PBEsol on r²SCAN geometries gives an extra La atom in amorphous AlN (charge +1, mean over cells) (remark: not checked against measurements; a learned potential made the glass; a lower path may be missing) a barrier for 10 Å migration out of its deepest site of 4.55 eV.
DD-PBE0 on r²SCAN geometries gives an extra Ga atom in porous organosilicate glass (SiCOH) with two methyl groups to three Si (q = +1, mean over supercells) (remark: not checked against measurements; the glass is a bond-switching model) a barrier for 10 Å migration out of its deepest site of 0.45 eV.
PBEsol on r²SCAN geometries predicts that an extra Zn atom in amorphous LaAlO3 (charge +2, mean over cells) (remark: not checked against measurements; a learned potential made the glass; a lower path may be missing) has a barrier for 10 Å migration out of its deepest site of 2.13 eV.
r2SCAN predicts that copper interstitial in amorphous TeO2 (q = 0, mean over supercells) (remark: not checked against measurements; a learned potential made the glass; charge or spin leaves the guest in some cells) has a barrier for 10 Å migration out of its deepest site of 1.28 eV.
r2SCAN gives an extra Cu atom in amorphous Nb2O5 (charge +2, mean over cells) (remark: not checked against measurements; a learned potential made the glass) a barrier for 10 Å migration out of its deepest site of 1.29 eV.
PBEsol on r²SCAN geometries predicts that interstitial Rb in a-SiN:H with 20 at.% H (q = +1, mean over supercells) (remark: not checked against measurements; the glass is a bond-switching model; the guest binds to a flaw of the glass in some cells; a lower path may be missing) has a barrier for 10 Å migration out of its deepest site of 2.42 eV.
r2SCAN predicts that one extra Zn atom in phosphosilicate glass whose P:Si atomic ratio is 1:8 (q = 0, mean over supercells) (remark: not checked against measurements; the glass is a bond-switching model; an electronic state is unsure) has a barrier for 10 Å migration out of its deepest site of 1.96 eV.
DD-PBE0 on r²SCAN geometries gives ruthenium interstitial in amorphous Si4O5N2 (q = 0, mean over supercells) (remark: not checked against measurements; a learned potential made the glass) a barrier for 10 Å migration out of its deepest site of 2.78 eV.
r²SCAN+rVV10 on r²SCAN geometries gives magnesium interstitial in amorphous Zr2Al2O7 (q = +2, mean over supercells) (remark: not checked against measurements; a learned potential made the glass) a barrier for 10 Å migration out of its deepest site of 2.65 eV.
r²SCAN+rVV10 on r²SCAN geometries predicts that an interstitial Al atom in amorphous hydrogenated silicon carbonitride, a-SiCN:H, containing 21 at.% H (q = 0, mean over supercells) (remark: not checked against measurements; the glass is a bond-switching model; the guest binds to a flaw of the glass in some cells; charge or spin leaves the guest in some cells; a lower path may be missing) has a barrier for 10 Å migration out of its deepest site of 5.42 eV.
r2SCAN predicts that gallium interstitial in amorphous Si2N2O (q = +1, mean over supercells) (remark: not checked against measurements; a learned potential made the glass; the guest binds to a flaw of the glass in some cells) has a barrier for 10 Å migration out of its deepest site of 2.94 eV.
PBEsol on r²SCAN geometries gives rubidium interstitial in amorphous Al2O3 (q = +1, mean over supercells) (remark: not checked against measurements; a learned potential made the glass; a lower path may be missing) a barrier for 10 Å migration out of its deepest site of 4.47 eV.
PBEsol on r²SCAN geometries gives an extra Mg atom in amorphous SiO2 (charge +2, mean over cells) (remark: not checked against measurements; a learned potential made the glass) a barrier for 10 Å migration out of its deepest site of 1.23 eV.
PBEsol on r²SCAN geometries predicts that an extra Ru atom in amorphous HfO2 (charge 0, mean over cells) (remark: not checked against measurements; a learned potential made the glass; a lower path may be missing) has a barrier for 10 Å migration out of its deepest site of 3.02 eV.
DD-PBE0 on r²SCAN geometries gives ruthenium interstitial in amorphous GeSe2 (q = 0, mean over supercells) (remark: not checked against measurements; a learned potential made the glass; a saddle is unconfirmed; the guest binds to a flaw of the glass in some cells; an electronic state is unsure; a lower path may be missing) a barrier for 10 Å migration out of its deepest site of 3.34 eV.
PBEsol on r²SCAN geometries predicts that ruthenium interstitial in amorphous Hf2Si2O5N2 (q = +1, mean over supercells) (remark: not checked against measurements; a learned potential made the glass; an electronic state is unsure; a lower path may be missing) has a barrier for 10 Å migration out of its deepest site of 2.66 eV.